First-principles data

1. LiCuAl2S4 (I-4): DFT-r2SCAN bulk modulus B0 67 GPa
2. orthorhombic HfInCuS4 (Imma): r2SCAN+rVV10 density ρ 5.66 g/cm^3, ΔE vs. competing phases 16 meV/atom, cohesive energy of the solid 4.80 eV/atom